Relaxed structures from a DFT study of interstitial H in amorphous In-Nb oxide (In:Nb = 5:1)

They can include metastable forms and reference structures, such as a clean host or a free molecule. Learned potentials proposed many of the starting structures, and made any amorphous part.

A periodic cell (HIn50Nb10O100, charge -1), relaxed in r2SCAN:
161
Lattice="12.7522 0 0 0 12.7522 0 0 0 12.7522" pbc="T T T"
In 4.456 0.763 0.007
O 0.83 6.986 0.007
In 10.41 11.466 0.072
O 12.375 12.148 0.109
O 0.928 1.915 0.345
In 11.886 3.062 0.346
O 3.678 8.633 0.327
In 2.06 10.131 0.314
O 8.288 11.047 0.321
O 3.648 2.596 0.602
O 4.379 5.574 0.588
In 7.61 2.275 0.691
In 2.691 6.806 1.013
Nb 12.246 8.303 0.996
O 11.061 9.732 1.304
O 2.346 11.836 1.385
O 8.63 4.348 1.461
In 6.405 5.202 1.497
O 6.808 7.307 1.494
O 6.24 10.341 1.638
In 0.565 0.352 1.708
O 7.211 0.476 1.79
O 1.144 8.99 1.828
O 11.339 1.599 1.867
O 4.529 0.236 2.008
O 6.195 3.061 1.961
O 11.515 4.392 2.004
In 4.931 8.775 2.04
In 3.822 3.953 2.101
O 2.052 5.094 2.081
O 9.709 12.192 2.139
Nb 7.638 11.364 2.195
O 12.036 7.198 2.446
Nb 9.834 4.705 2.893
O 9.537 6.542 2.885
O 3.249 7.716 3.003
O 8.724 9.825 2.986
In 0.343 5.336 3.144
O 12.1 12.142 3.145
O 5.175 5.209 3.243
In 7.974 7.915 3.229
Nb 3.281 11.97 3.166
In 5.763 1.363 3.282
In 10.714 10.509 3.268
O 1.775 0.774 3.428
Nb 10.51 0.84 3.382
O 4.232 10.356 3.362
O 4.001 2.791 3.822
O 10.162 2.891 3.835
O 6.025 8.29 3.866
O 8.626 1.123 3.978
In 1.427 8.79 4.008
O 1.812 10.915 3.97
O 6.908 11.534 4.105
O 8.446 4.492 4.445
In 4.508 6.783 4.437
O 4.286 0.171 4.533
O 11.258 5.223 4.48
O 11.857 9.257 4.461
O 0.769 6.794 4.634
In 11.074 7.307 4.657
O 1.035 3.791 4.775
O 10.173 11.954 4.756
O 11.801 1.279 4.936
In 2.369 2.142 4.938
In 0.512 12.297 4.886
O 6.578 2.323 4.987
In 5.537 9.985 5.045
Nb 8.562 2.641 5.161
O 8.859 7.597 5.181
In 5.038 3.833 5.357
In 11.844 3.399 5.52
In 8.335 11.693 5.684
O 3.523 5.435 5.778
O 6.014 5.609 5.81
O 1.985 0.407 6.145
In 8.033 5.813 6.128
O 4.43 8.189 6.057
O 1.328 9.273 6.067
In 1.525 5.489 6.168
O 10.099 2.848 6.483
O 7.2 10.01 6.463
O 8.7 0.808 6.571
O 3.809 2.488 6.6
O 4.367 10.82 6.617
In 4.11 0.217 6.65
O 11.021 7.94 6.745
In 12.123 9.717 6.731
O 12.356 11.805 6.748
In 10.871 0.684 6.943
O 7.694 3.508 6.877
In 8.83 8.624 7.115
O 12.529 4.56 7.208
O 9.762 10.568 7.154
O 6.132 12.658 7.244
In 2.999 9.317 7.267
O 9.668 5.71 7.446
In 5.048 6.6 7.453
O 7.168 7.248 7.568
In 7.093 1.617 7.737
O 12.647 1.658 7.655
O 0.997 6.887 7.661
In 11.637 6.385 7.989
In 6.115 10.763 8.079
In 1.137 12.694 8.085
In 9.22 3.899 8.321
O 2.715 4.809 8.38
O 3.23 0.45 8.6
O 3.535 7.688 8.588
O 1.9 10.537 8.582
In 3.508 2.762 8.821
O 5.557 2.357 8.864
O 11.867 9.715 8.915
O 10.381 0.295 9.028
In 0.005 3.299 8.951
O 5.592 5.6 9.213
Nb 2.11 6.386 9.204
O 8.737 8.609 9.241
In 10.056 10.979 9.191
O 4.729 10.123 9.381
O 8.268 2.075 9.453
O 10.75 3.189 9.46
In 7.381 6.763 9.628
O 7.685 11.105 9.63
H 7.823 10.149 9.846
O 8.106 4.732 9.898
O 0.579 5.296 9.918
O 1.135 8.092 9.885
O 0.39 11.969 9.935
O 1.582 2.437 9.956
O 11.281 6.676 9.997
Nb 0.66 9.871 10.073
In 3.638 11.816 10.16
Nb 9.924 1.579 10.495
In 6.52 3.151 10.482
In 4.035 8.605 10.735
O 4.093 3.607 10.75
In 10.097 8.212 10.8
O 3.03 6.614 10.941
O 5.819 7.566 11.084
O 2.628 10.185 11.065
O 10.263 10.249 11.099
In 4.851 5.541 11.249
In 0.652 0.572 11.418
O 11.611 1.776 11.355
O 9.251 0.105 11.477
O 2.79 0.484 11.486
O 8.531 6.942 11.527
Nb 12.422 5.909 11.565
In 7.223 12.107 11.589
O 5.19 11.834 11.651
O 6.439 1.456 11.877
In 2.332 3.122 11.878
In 8.895 4.888 11.888
O 9.095 2.721 12.025
O 0.262 9.62 11.953
O 10.981 4.756 12.054
O 6.712 4.53 12.172
O 0.694 4.411 12.277
O 11.206 7.377 12.413
In 7.262 8.503 12.456

A periodic cell (HIn50Nb10O100, charge -1), relaxed in HSE06:
161
Lattice="12.7522 0 0 0 12.7522 0 0 0 12.7522" pbc="T T T"
In 10.395 11.45 0.07
O 12.334 12.163 0.116
O 0.905 1.899 0.342
In 2.076 10.111 0.308
In 11.877 3.057 0.358
O 3.692 8.641 0.352
O 8.283 11.175 0.364
O 3.602 2.61 0.6
O 4.346 5.584 0.565
In 7.607 2.277 0.719
In 2.689 6.84 1.047
Nb 12.252 8.297 0.977
O 11.097 9.735 1.299
O 2.317 11.797 1.409
O 8.625 4.304 1.491
In 6.367 5.218 1.468
O 6.805 7.294 1.5
In 0.556 0.341 1.712
O 6.265 10.39 1.686
O 1.152 8.947 1.812
O 7.211 0.525 1.889
O 11.349 1.601 1.906
O 6.145 3.09 1.913
O 4.491 0.249 1.991
O 11.492 4.385 2.011
In 4.95 8.815 2.046
In 3.793 3.978 2.084
O 2.041 5.135 2.102
Nb 7.653 11.396 2.23
O 9.725 12.203 2.18
O 12.007 7.201 2.406
Nb 9.816 4.688 2.901
O 9.501 6.507 2.898
O 8.745 9.823 2.947
O 3.269 7.752 3.02
In 0.311 5.35 3.12
O 5.149 5.23 3.218
In 7.983 7.93 3.206
Nb 3.278 11.974 3.165
O 12.111 12.142 3.161
In 5.703 1.419 3.252
In 10.727 10.506 3.264
O 1.776 0.767 3.427
Nb 10.531 0.83 3.408
O 4.254 10.395 3.373
O 3.974 2.825 3.813
O 10.145 2.883 3.837
O 6.041 8.305 3.857
In 1.418 8.795 4.005
O 1.829 10.914 3.984
O 8.676 1.092 4.05
O 6.962 11.49 4.144
In 4.519 6.793 4.43
O 4.274 0.194 4.519
O 8.471 4.475 4.476
O 11.257 5.23 4.471
O 11.846 9.237 4.456
O 0.757 6.795 4.604
In 11.061 7.304 4.675
O 1.023 3.785 4.783
O 10.208 11.928 4.773
O 11.803 1.28 4.947
In 2.364 2.144 4.93
O 6.588 2.363 4.925
In 0.522 12.297 4.89
In 5.568 9.986 5.051
Nb 8.557 2.621 5.172
O 8.862 7.607 5.181
In 5.023 3.838 5.352
In 11.827 3.41 5.511
In 8.384 11.675 5.701
O 3.515 5.453 5.763
O 6.017 5.589 5.812
O 4.459 8.19 6.049
O 1.984 0.422 6.143
In 1.515 5.499 6.128
In 8.038 5.817 6.112
O 1.324 9.249 6.065
O 10.105 2.819 6.476
O 7.21 10.025 6.5
In 4.099 0.217 6.641
O 8.697 0.777 6.609
O 3.813 2.494 6.591
O 4.377 10.82 6.6
In 12.128 9.71 6.741
O 12.372 11.795 6.741
O 11.033 7.929 6.756
O 7.705 3.448 6.883
In 10.883 0.689 6.956
In 8.825 8.618 7.128
O 12.53 4.545 7.208
In 3.006 9.324 7.24
O 9.775 10.538 7.183
O 6.086 12.683 7.297
O 9.675 5.673 7.42
In 5.059 6.607 7.439
O 0.991 6.847 7.649
O 7.185 7.222 7.557
O 12.65 1.629 7.684
In 7.099 1.599 7.776
In 11.631 6.365 7.99
In 6.111 10.784 8.086
In 1.146 12.689 8.085
In 9.221 3.88 8.312
O 2.742 4.822 8.396
O 3.524 7.689 8.544
O 3.23 0.449 8.596
O 1.922 10.539 8.572
In 3.527 2.771 8.826
O 5.571 2.38 8.889
In -0.001 3.287 8.941
O 11.896 9.754 8.925
O 10.39 0.289 9.036
O 5.586 5.614 9.194
Nb 2.114 6.38 9.176
O 8.735 8.56 9.238
In 10.078 10.98 9.206
O 10.748 3.168 9.445
O 4.735 10.142 9.382
O 8.274 2.058 9.475
In 7.375 6.738 9.622
O 7.678 11.094 9.637
O 1.156 8.12 9.835
O 1.593 2.469 9.936
O 8.101 4.707 9.881
O 0.599 5.316 9.934
H 7.817 10.147 9.864
O 0.441 11.971 9.943
O 11.295 6.671 9.994
Nb 0.698 9.87 10.06
In 3.624 11.823 10.162
Nb 9.922 1.568 10.498
In 6.534 3.139 10.509
In 4.045 8.601 10.69
O 4.079 3.612 10.76
In 10.077 8.185 10.799
O 3.035 6.639 10.888
O 5.799 7.543 11.061
O 2.654 10.169 11.064
O 10.229 10.225 11.102
In 4.829 5.544 11.225
O 9.254 0.096 11.438
In 0.627 0.557 11.436
O 11.592 1.779 11.365
O 2.768 0.477 11.495
O 8.53 6.9 11.507
Nb 12.421 5.899 11.564
O 5.187 11.895 11.621
In 7.216 12.106 11.583
O 6.446 1.464 11.911
In 2.306 3.121 11.863
In 8.896 4.863 11.864
O 0.296 9.625 11.934
O 9.079 2.708 12.029
O 10.979 4.763 12.054
O 6.709 4.548 12.155
O 0.671 4.396 12.275
O 11.227 7.383 12.391
In 7.252 8.488 12.427
In 4.438 0.793 12.748
O 0.831 6.965 12.75

A periodic cell (HIn50Nb10O100, charge -1), relaxed in r2SCAN:
161
Lattice="12.7522 0 0 0 12.7522 0 0 0 12.7522" pbc="T T T"
In 10.423 11.348 0.083
O 12.353 12.105 0.166
In 2.122 10.138 0.292
O 0.889 1.917 0.415
In 11.819 3.062 0.36
O 3.691 8.623 0.355
In 7.652 2.105 0.463
O 3.692 2.722 0.572
O 8.696 10.191 0.614
O 4.423 5.62 0.74
O 7.307 12.745 0.811
Nb 12.298 8.273 1.001
In 2.66 6.831 1.085
O 6.32 10.018 1.317
O 2.347 11.872 1.328
O 11.22 9.724 1.436
O 8.681 4.644 1.498
In 6.515 5.112 1.561
O 6.896 7.3 1.56
In 0.49 0.336 1.773
O 1.255 8.89 1.782
O 11.243 1.57 1.882
Nb 7.655 11.249 1.939
O 4.619 0.202 1.951
O 6.476 2.794 1.956
O 1.999 5.072 2.043
O 11.489 4.355 2.063
In 4.935 8.706 2.115
O 9.598 12.134 2.098
In 3.778 3.992 2.174
O 12.132 7.104 2.373
Nb 9.854 4.754 2.991
O 3.296 7.651 3.025
O 9.634 6.658 3.058
Nb 3.331 11.939 3.093
In 0.354 5.288 3.225
O 12.009 12.106 3.202
In 5.829 1.263 3.334
O 5.349 5.061 3.277
In 10.555 10.513 3.323
O 1.769 0.712 3.408
Nb 10.433 0.867 3.429
In 7.947 7.91 3.354
O 8.522 9.894 3.353
O 4.369 10.363 3.377
O 6.893 12.01 3.598
O 4.046 2.672 3.753
O 8.559 1.233 3.91
O 10.135 2.945 3.913
O 1.852 10.855 3.868
O 5.956 8.158 3.977
In 1.299 8.788 4.023
O 11.749 9.234 4.436
O 4.215 0.138 4.491
O 8.401 4.562 4.476
O 11.265 5.236 4.547
In 4.474 6.607 4.457
O 0.93 3.72 4.725
O 0.771 6.813 4.667
In 10.977 7.304 4.718
O 9.984 11.999 4.787
O 11.733 1.248 4.914
In 2.338 2.163 4.86
In 0.535 12.201 4.866
O 6.566 2.345 5.006
Nb 8.502 2.72 5.239
O 3.284 5.055 5.161
O 8.691 7.546 5.324
In 5.26 9.672 5.251
In 5.011 3.735 5.388
In 7.981 11.859 5.444
In 11.833 3.361 5.588
O 5.804 5.57 6.015
O 1.135 9.446 6.046
O 1.933 0.423 6.102
O 4.134 7.965 6.109
In 1.622 5.543 6.206
In 7.902 5.776 6.274
O 7.054 10.114 6.374
O 8.633 0.831 6.537
O 10.093 2.832 6.547
In 4.038 0.174 6.584
O 3.708 2.494 6.589
O 4.124 10.731 6.621
O 12.316 11.839 6.74
O 10.941 7.954 6.752
In 11.907 9.789 6.77
In 10.781 0.612 6.884
O 7.71 3.607 6.894
O 6.089 12.621 6.866
In 8.658 8.727 7.098
O 12.622 4.608 7.217
O 9.777 10.549 7.22
In 2.752 9.213 7.284
O 9.68 5.714 7.472
O 12.565 1.687 7.589
O 1.074 7.01 7.637
In 4.981 6.558 7.715
O 7.071 7.271 7.704
In 11.667 6.416 7.92
In 1.095 0.031 8.046
In 7.209 1.159 8.056
O 3.113 5.35 8.102
In 5.897 10.878 8.202
In 9.248 3.908 8.359
O 3.206 0.505 8.539
O 1.933 10.638 8.595
O 5.652 2.339 8.739
In 3.594 2.734 8.771
O 3.753 7.989 8.802
In 12.733 3.292 8.919
O 10.376 0.344 9.04
O 11.956 9.572 8.966
O 8.721 8.748 9.244
In 9.575 11.104 9.225
O 7.612 12.043 9.209
Nb 2.135 6.549 9.297
O 8.347 2.213 9.525
O 10.787 3.238 9.541
O 5.741 5.526 9.459
O 1.679 2.583 9.765
In 7.425 6.865 9.766
O 0.754 5.352 9.878
O 1.352 8.2 9.869
O 0.426 12.027 9.939
O 8.254 4.871 9.987
O 11.375 6.667 9.951
Nb 0.659 10.002 10.032
In 3.663 11.941 10.11
In 6.513 3.396 10.296
H 7.584 9.731 10.343
Nb 9.975 1.557 10.522
O 4.09 3.659 10.676
In 10.251 8.302 10.659
In 4.098 8.595 10.898
O 3.128 6.604 10.995
O 2.805 10.248 11.036
O 10.35 10.342 10.98
O 7.112 10.08 11.122
O 11.677 1.754 11.34
O 5.892 7.606 11.285
In 7.108 12.24 11.325
O 2.76 0.681 11.43
In 4.884 5.538 11.437
O 9.239 0.083 11.536
In 0.643 0.514 11.536
Nb 12.458 5.905 11.536
O 6.362 1.648 11.623
O 8.621 7.162 11.593
O 5.083 11.974 11.632
In 2.33 3.058 11.803
O 0.357 9.675 11.91
In 8.923 4.993 11.995
O 9.273 2.768 12.139
O 10.99 4.856 12.13
O 0.654 4.332 12.159
O 6.764 4.577 12.231
O 11.28 7.469 12.331
In 7.373 8.604 12.636
In 4.487 0.896 12.737
O 0.882 6.948 12.68

A periodic cell (HIn50Nb10O100, charge -1), relaxed in HSE06:
161
Lattice="12.7522 0 0 0 12.7522 0 0 0 12.7522" pbc="T T T"
In 10.412 11.32 0.078
O 12.313 12.111 0.181
O 3.693 8.616 0.346
In 2.142 10.109 0.301
O 0.862 1.898 0.427
In 11.824 3.065 0.372
In 7.653 2.081 0.461
O 3.657 2.725 0.563
O 8.699 10.184 0.622
O 4.414 5.601 0.705
O 7.32 12.718 0.788
Nb 12.31 8.266 0.994
In 2.674 6.824 1.087
O 6.335 10.022 1.334
O 11.234 9.707 1.44
O 2.315 11.826 1.361
O 8.673 4.65 1.522
In 6.503 5.128 1.537
O 6.901 7.307 1.559
In 0.472 0.324 1.783
O 1.249 8.874 1.797
O 4.57 0.206 1.946
O 11.229 1.57 1.913
O 6.474 2.762 1.939
Nb 7.67 11.246 1.934
O 11.472 4.356 2.072
O 1.999 5.079 2.056
In 4.942 8.718 2.11
O 9.595 12.129 2.109
In 3.767 3.996 2.155
O 12.118 7.092 2.329
Nb 9.847 4.756 2.99
O 3.364 7.62 2.977
O 9.612 6.648 3.085
Nb 3.312 11.93 3.101
O 5.338 5.061 3.245
In 0.345 5.31 3.21
O 12.001 12.107 3.221
In 5.79 1.274 3.319
O 8.525 9.889 3.328
In 10.553 10.506 3.321
O 1.755 0.706 3.413
Nb 10.439 0.855 3.445
In 7.944 7.918 3.353
O 4.355 10.375 3.371
O 6.899 12.036 3.564
O 4.026 2.692 3.747
O 10.115 2.954 3.903
O 1.844 10.856 3.909
O 8.595 1.216 3.97
O 5.966 8.169 3.973
In 1.207 8.816 4.05
In 4.481 6.608 4.445
O 11.725 9.198 4.428
O 4.197 0.145 4.477
O 8.423 4.562 4.498
O 11.273 5.256 4.536
O 0.812 6.813 4.634
O 0.926 3.721 4.726
In 10.903 7.301 4.763
O 9.978 11.972 4.788
O 11.715 1.255 4.918
In 2.334 2.166 4.855
In 0.53 12.223 4.875
O 6.578 2.37 4.967
Nb 8.504 2.728 5.241
O 3.299 5.076 5.193
In 5.273 9.67 5.243
O 8.688 7.564 5.343
In 5.008 3.738 5.375
In 7.972 11.908 5.41
In 11.813 3.387 5.557
O 5.816 5.56 6.006
O 1.931 0.439 6.104
O 4.158 7.977 6.093
O 1.12 9.405 6.088
In 1.607 5.548 6.182
In 7.906 5.774 6.281
O 7.068 10.152 6.348
O 10.104 2.819 6.532
In 4.036 0.181 6.572
O 8.639 0.824 6.561
O 3.722 2.495 6.581
O 4.13 10.745 6.582
O 12.312 11.83 6.729
O 10.961 7.94 6.776
In 11.908 9.78 6.822
In 10.79 0.628 6.901
O 7.734 3.591 6.889
O 6.079 12.647 6.873
In 8.628 8.742 7.122
O 12.62 4.584 7.212
In 2.782 9.243 7.273
O 9.801 10.502 7.292
O 9.692 5.681 7.453
O 12.57 1.637 7.627
O 1.048 6.958 7.643
In 4.991 6.564 7.7
O 7.074 7.256 7.694
In 11.662 6.389 7.934
In 1.104 0.003 8.043
In 7.216 1.156 8.069
O 3.135 5.387 8.108
In 5.895 10.895 8.188
In 9.253 3.897 8.362
O 3.215 0.509 8.534
O 1.971 10.664 8.592
O 5.676 2.351 8.748
In 3.621 2.719 8.768
O 3.761 7.998 8.773
In 12.733 3.267 8.896
O 12.01 9.604 8.997
O 10.376 0.353 9.057
O 7.614 12.052 9.223
Nb 2.143 6.553 9.268
O 8.695 8.682 9.262
In 9.571 11.133 9.252
O 8.359 2.212 9.531
O 10.795 3.22 9.527
O 5.749 5.539 9.456
O 1.705 2.646 9.731
In 7.422 6.861 9.771
O 1.404 8.232 9.826
O 0.774 5.392 9.909
O 8.259 4.868 9.985
O 11.383 6.662 9.958
Nb 0.714 9.998 10.038
O 0.485 12.024 9.958
In 3.621 11.965 10.119
In 6.522 3.397 10.308
H 7.553 9.742 10.359
Nb 9.97 1.559 10.531
O 4.103 3.652 10.672
In 10.234 8.277 10.663
In 4.095 8.584 10.874
O 3.14 6.613 10.956
O 2.837 10.249 11.044
O 10.312 10.315 10.979
O 7.114 10.094 11.15
O 5.892 7.62 11.274
In 7.092 12.248 11.321
O 2.724 0.701 11.441
O 11.658 1.757 11.35
In 4.876 5.539 11.412
O 9.244 0.087 11.523
Nb 12.466 5.901 11.541
In 0.607 0.5 11.561
O 6.364 1.66 11.632
O 8.618 7.15 11.612
O 5.066 12.032 11.596
In 2.32 3.053 11.777
O 0.397 9.682 11.903
In 8.928 4.985 11.99
O 9.256 2.764 12.138
O 10.994 4.862 12.132
O 0.643 4.315 12.152
O 6.772 4.596 12.225
O 11.314 7.477 12.312
In 7.373 8.598 12.636
In 4.471 0.916 12.736
O 0.891 6.928 12.681

A periodic cell (In50Nb10O100), relaxed in r2SCAN:
160
Lattice="12.7522 0 0 0 12.7522 0 0 0 12.7522" pbc="T T T"
In 10.423 11.391 0.008
In 4.607 0.972 0.08
O 12.426 12.078 0.189
In 2.047 10.189 0.329
In 11.85 3.064 0.389
O 3.669 8.701 0.357
O 0.912 1.93 0.48
In 7.745 2.171 0.551
O 3.731 2.77 0.637
O 4.454 5.668 0.729
O 7.297 0.125 1.033
In 2.697 6.852 1.023
Nb 12.277 8.274 0.972
O 11.043 9.665 1.268
O 6.375 9.991 1.384
O 2.392 11.904 1.39
O 8.711 4.563 1.502
O 6.973 7.244 1.522
In 6.52 5.108 1.559
In 0.523 0.343 1.804
O 1.158 8.997 1.816
O 11.171 1.539 1.887
O 4.648 0.253 2.044
O 6.468 2.852 1.978
O 2.033 5.121 2.049
Nb 7.638 11.294 2.038
O 9.58 12.005 1.968
O 11.528 4.329 2.096
In 4.869 8.787 2.119
In 3.788 4.031 2.239
O 12.129 7.126 2.38
O 8.64 9.752 2.938
Nb 9.872 4.727 2.998
O 9.652 6.608 3.038
O 3.248 7.696 3.025
In 0.385 5.304 3.228
In 10.629 10.479 3.209
Nb 3.331 11.991 3.159
O 12.029 12.12 3.2
O 5.358 5.106 3.289
In 7.941 7.845 3.319
In 5.849 1.327 3.384
O 4.371 10.403 3.426
O 1.783 0.742 3.478
Nb 10.446 0.86 3.477
O 6.951 11.878 3.703
O 4.066 2.702 3.821
O 8.554 1.241 3.906
O 5.953 8.178 3.921
O 1.871 10.895 3.916
O 10.176 2.923 3.983
In 1.352 8.794 4.013
In 4.465 6.639 4.448
O 11.794 9.257 4.404
O 8.427 4.544 4.491
O 11.284 5.239 4.549
O 4.279 0.152 4.57
O 9.96 11.93 4.633
O 0.961 3.721 4.749
O 0.767 6.823 4.684
In 11.045 7.314 4.663
In 2.37 2.169 4.946
In 0.538 12.231 4.906
O 11.73 1.229 4.966
O 6.59 2.349 5.068
O 3.305 5.081 5.191
In 5.283 9.682 5.233
Nb 8.531 2.724 5.287
O 8.714 7.556 5.274
In 5.027 3.757 5.451
In 11.847 3.398 5.587
In 8.118 11.826 5.576
O 5.829 5.596 6.03
O 1.204 9.441 6.035
O 4.161 8.01 6.085
O 1.992 0.39 6.165
In 1.635 5.561 6.238
In 7.92 5.799 6.268
O 7.11 10.055 6.331
O 8.711 0.835 6.591
O 10.141 2.855 6.608
In 4.109 0.175 6.657
O 3.753 2.486 6.663
O 10.957 7.989 6.71
In 11.989 9.792 6.748
O 4.297 10.727 6.76
O 12.306 11.852 6.757
O 7.756 3.632 6.91
In 10.866 0.71 7.027
O 6.191 12.62 6.963
In 8.779 8.673 7.089
O 12.635 4.611 7.236
O 9.689 10.621 7.16
In 2.798 9.273 7.319
O 9.686 5.775 7.477
O 12.667 1.668 7.687
In 4.991 6.591 7.714
O 1.047 7.021 7.659
O 7.104 7.332 7.694
In 11.687 6.449 7.915
O 3.114 5.391 8.111
In 6.146 10.816 8.095
In 1.168 12.725 8.099
In 7.285 1.156 8.156
In 9.286 3.967 8.392
O 3.322 0.443 8.633
O 1.839 10.634 8.579
O 5.718 2.351 8.8
In 3.652 2.693 8.849
O 3.709 7.973 8.76
O 11.943 9.571 8.906
In 0.059 3.326 8.955
O 10.342 0.327 9.095
O 8.802 8.799 9.235
In 9.592 11.044 9.222
Nb 2.153 6.609 9.309
O 7.582 11.906 9.367
O 8.39 2.254 9.548
O 10.84 3.247 9.54
O 5.761 5.659 9.492
O 4.964 10.348 9.631
O 1.74 2.581 9.828
In 7.459 6.957 9.766
O 0.802 5.359 9.91
O 1.34 8.243 9.875
O 8.272 4.928 9.994
O 11.392 6.653 9.951
O 0.419 12.045 9.994
Nb 0.586 10.026 10.076
In 3.732 11.964 10.296
In 6.55 3.41 10.377
Nb 10.029 1.612 10.557
O 4.163 3.701 10.714
In 10.303 8.315 10.665
In 4.111 8.778 10.808
O 10.546 10.368 10.932
O 3.173 6.721 11.012
O 2.641 10.355 11.094
O 5.978 7.86 11.251
O 11.738 1.766 11.36
In 4.908 5.632 11.43
O 2.848 0.753 11.531
Nb 12.486 5.892 11.544
In 7.223 12.201 11.544
O 9.287 0.167 11.598
In 0.716 0.536 11.578
O 8.651 7.223 11.602
O 6.45 1.674 11.713
O 5.196 11.985 11.819
In 2.393 3.088 11.855
O 0.291 9.593 11.942
In 8.958 5.047 11.997
O 9.302 2.811 12.124
O 11.02 4.834 12.136
O 0.692 4.333 12.19
O 6.794 4.657 12.222
O 11.275 7.408 12.33
O 8.272 10.541 12.618
O 0.881 6.957 12.707
In 7.374 8.605 12.669
